Relaxed structures from a DFT study of atomic H adsorbed on Si-terminated tetragonal WSi2(112) precovered with 7.2 O per nm²

They can include metastable forms and reference structures, such as a clean host or a free molecule. Learned potentials proposed many of the starting structures, and made any amorphous part.

A slab (HO9Si60W24), relaxed in rev-vdW-DF2 with the first 48 atoms held:
94
Lattice="12.8777 0 0 -3.2607 9.6582 0 0 0 22.5" pbc="T T F"
Si 3.079 3.092 6
Si 9.518 3.092 6
Si -0.154 6.311 6
Si 6.285 6.311 6
Si 3.051 9.531 6
Si 9.49 9.531 6
Si 5.51 2.3 6.67
Si 11.949 2.3 6.67
Si 2.276 5.519 6.67
Si 8.715 5.519 6.67
Si -0.957 8.739 6.67
Si 5.482 8.739 6.67
W 1.479 1.485 7.322
W 7.918 1.485 7.322
W 4.685 4.705 7.322
W 11.124 4.705 7.322
W 1.451 7.924 7.322
W 7.89 7.924 7.322
Si 3.887 0.671 7.973
Si 10.326 0.671 7.973
Si 0.654 3.89 7.973
Si 7.093 3.89 7.973
Si 3.86 7.109 7.973
Si 10.299 7.109 7.973
Si 3.085 3.098 8.643
Si 9.524 3.098 8.643
Si -0.148 6.317 8.643
Si 6.29 6.317 8.643
Si 3.057 9.537 8.643
Si 9.496 9.537 8.643
W 5.493 2.283 9.294
W 11.932 2.283 9.294
W 2.26 5.503 9.294
W 8.699 5.503 9.294
W -0.973 8.722 9.294
W 5.465 8.722 9.294
Si 1.462 1.468 9.946
Si 7.901 1.468 9.946
Si 4.668 4.688 9.946
Si 11.107 4.688 9.946
Si 1.435 7.907 9.946
Si 7.874 7.907 9.946
Si 3.893 0.676 10.616
Si 10.332 0.676 10.616
Si 0.66 3.896 10.616
Si 7.099 3.896 10.616
Si 3.866 7.115 10.616
Si 10.304 7.115 10.616
W 9.48 9.517 11.196
W 3.082 3.101 11.303
W 9.514 3.094 11.285
W -0.171 6.316 11.328
W 6.301 6.321 11.282
W 3.054 9.528 11.306
Si 11.967 2.238 11.915
Si 8.713 5.518 11.876
Si -1.014 8.703 11.948
Si 5.471 2.244 11.972
Si 2.255 5.532 11.993
Si 5.45 8.719 12.007
Si 1.461 1.45 12.515
Si 7.941 1.458 12.632
Si 11.101 4.641 12.628
Si 4.722 4.712 12.556
Si 1.502 7.969 12.64
Si 7.941 7.992 12.588
W 10.374 0.7 13.114
W 3.8 0.646 13.151
W 0.701 3.893 13.205
W 7.128 3.858 13.197
W 3.872 7.098 13.249
W 10.292 7.138 13.245
Si 6.374 6.109 13.797
Si 9.503 2.963 13.938
Si -0.443 6.171 14.004
Si 2.853 2.76 14.087
Si 8.998 5.291 14.349
Si 3.406 9.326 14.329
Si 12.026 2.414 14.474
Si 5.473 2.481 14.507
Si 1.872 5.518 14.67
O -2.84 8.779 14.733
Si -1.068 8.918 14.669
O 5.435 0.767 14.835
O 5.68 7.296 14.756
O 3.324 6.088 15.022
Si 6.134 8.968 14.964
Si 8.578 9.638 15.045
O 4.104 3.192 15.181
O 0.688 6.562 15.22
O 4.64 9.55 15.463
O 12.404 1.394 15.763
O 7.455 8.853 16.025
H -0.768 8.576 16.096

A slab (HO9Si60W24), relaxed in rev-vdW-DF2 with the first 48 atoms held:
94
Lattice="12.8777 0 0 -3.2607 9.6582 0 0 0 22.5" pbc="T T F"
Si 3.079 3.092 6
Si 9.518 3.092 6
Si -0.154 6.311 6
Si 6.285 6.311 6
Si 3.051 9.531 6
Si 9.49 9.531 6
Si 5.51 2.3 6.67
Si 11.949 2.3 6.67
Si 2.276 5.519 6.67
Si 8.715 5.519 6.67
Si -0.957 8.739 6.67
Si 5.482 8.739 6.67
W 1.479 1.485 7.322
W 7.918 1.485 7.322
W 4.685 4.705 7.322
W 11.124 4.705 7.322
W 1.451 7.924 7.322
W 7.89 7.924 7.322
Si 3.887 0.671 7.973
Si 10.326 0.671 7.973
Si 0.654 3.89 7.973
Si 7.093 3.89 7.973
Si 3.86 7.109 7.973
Si 10.299 7.109 7.973
Si 3.085 3.098 8.643
Si 9.524 3.098 8.643
Si -0.148 6.317 8.643
Si 6.29 6.317 8.643
Si 3.057 9.537 8.643
Si 9.496 9.537 8.643
W 5.493 2.283 9.294
W 11.932 2.283 9.294
W 2.26 5.503 9.294
W 8.699 5.503 9.294
W -0.973 8.722 9.294
W 5.465 8.722 9.294
Si 1.462 1.468 9.946
Si 7.901 1.468 9.946
Si 4.668 4.688 9.946
Si 11.107 4.688 9.946
Si 1.435 7.907 9.946
Si 7.874 7.907 9.946
Si 3.893 0.676 10.616
Si 10.332 0.676 10.616
Si 0.66 3.896 10.616
Si 7.099 3.896 10.616
Si 3.866 7.115 10.616
Si 10.304 7.115 10.616
W 9.484 9.511 11.2
W 3.073 3.106 11.314
W 9.518 3.101 11.302
W -0.161 6.316 11.304
W 6.296 6.311 11.305
W 3.062 9.545 11.291
Si 11.978 2.237 11.906
Si 2.26 5.521 11.916
Si 8.726 5.507 11.926
Si 5.457 2.266 11.961
Si -1.001 8.702 11.959
Si 5.457 8.73 11.977
Si 1.473 1.432 12.525
Si 7.933 1.464 12.637
Si 4.705 4.745 12.64
Si 11.13 4.677 12.585
Si 1.476 7.993 12.601
Si 7.96 7.966 12.595
W 3.809 0.669 13.153
W 10.397 0.678 13.153
W 0.697 3.901 13.193
W 7.081 3.861 13.185
W 3.836 7.126 13.21
W 10.374 7.082 13.216
Si 9.585 2.893 13.835
Si 6.462 6.164 13.872
Si 2.844 2.801 14.105
Si -0.379 6.066 14.095
Si 2.12 5.778 14.427
Si 3.372 9.264 14.429
Si -0.72 2.317 14.456
Si 5.411 2.452 14.482
Si 8.719 5.712 14.483
Si -1.071 8.875 14.627
O 8.693 3.971 14.829
O 5.549 7.278 14.766
O -2.839 8.699 14.786
O 5.415 0.735 14.858
Si 6.106 8.937 14.988
Si 8.594 9.562 15.073
O 4.089 3.199 15.226
O 0.826 6.602 15.179
O 4.629 9.55 15.513
O -0.419 1.315 15.773
H -0.705 8.509 16.033
O 7.433 8.801 16.04

A slab (O9Si60W24), relaxed in rev-vdW-DF2 with the first 48 atoms held:
93
Lattice="12.8777 0 0 -3.2607 9.6582 0 0 0 22.5" pbc="T T F"
Si 3.079 3.092 6
Si 9.518 3.092 6
Si -0.154 6.311 6
Si 6.285 6.311 6
Si 3.051 9.531 6
Si 9.49 9.531 6
Si 5.51 2.3 6.67
Si 11.949 2.3 6.67
Si 2.276 5.519 6.67
Si 8.715 5.519 6.67
Si -0.957 8.739 6.67
Si 5.482 8.739 6.67
W 1.479 1.485 7.322
W 7.918 1.485 7.322
W 4.685 4.705 7.322
W 11.124 4.705 7.322
W 1.451 7.924 7.322
W 7.89 7.924 7.322
Si 3.887 0.671 7.973
Si 10.326 0.671 7.973
Si 0.654 3.89 7.973
Si 7.093 3.89 7.973
Si 3.86 7.109 7.973
Si 10.299 7.109 7.973
Si 3.085 3.098 8.643
Si 9.524 3.098 8.643
Si -0.148 6.317 8.643
Si 6.29 6.317 8.643
Si 3.057 9.537 8.643
Si 9.496 9.537 8.643
W 5.493 2.283 9.294
W 11.932 2.283 9.294
W 2.26 5.503 9.294
W 8.699 5.503 9.294
W -0.973 8.722 9.294
W 5.465 8.722 9.294
Si 1.462 1.468 9.946
Si 7.901 1.468 9.946
Si 4.668 4.688 9.946
Si 11.107 4.688 9.946
Si 1.435 7.907 9.946
Si 7.874 7.907 9.946
Si 3.893 0.676 10.616
Si 10.332 0.676 10.616
Si 0.66 3.896 10.616
Si 7.099 3.896 10.616
Si 3.866 7.115 10.616
Si 10.304 7.115 10.616
W 9.486 9.517 11.214
W 3.081 3.093 11.323
W 9.512 3.09 11.292
W -0.174 6.319 11.339
W 6.297 6.318 11.284
W 3.048 9.529 11.314
Si 11.959 2.24 11.916
Si 8.698 5.515 11.863
Si -1.004 8.705 11.886
Si 5.473 2.249 11.957
Si 2.251 5.535 11.995
Si 5.452 8.713 12.006
Si 1.444 1.471 12.536
Si 7.944 1.451 12.628
Si 11.098 4.641 12.621
Si 4.712 4.717 12.563
Si 1.51 7.965 12.645
Si 7.941 7.986 12.592
W 10.377 0.693 13.124
W 3.828 0.654 13.175
W 0.695 3.904 13.215
W 7.122 3.853 13.202
W 10.287 7.122 13.227
W 3.87 7.099 13.253
Si 6.354 6.103 13.794
Si 9.498 2.945 13.946
Si -0.451 6.169 14.008
Si 2.889 2.812 14.065
Si 9.006 5.256 14.328
Si -1.203 8.975 14.347
Si 3.41 9.338 14.299
Si 12.015 2.43 14.484
Si 5.497 2.517 14.542
Si 1.848 5.539 14.693
O 5.438 0.792 14.802
O 5.676 7.291 14.766
O -2.845 8.772 14.858
O 3.3 6.108 15.036
Si 6.12 8.964 14.971
Si 11.809 0.001 15.09
O 4.116 3.22 15.197
O 0.652 6.579 15.243
O 4.627 9.556 15.455
O 12.366 1.423 15.793
O 7.424 8.865 16.056
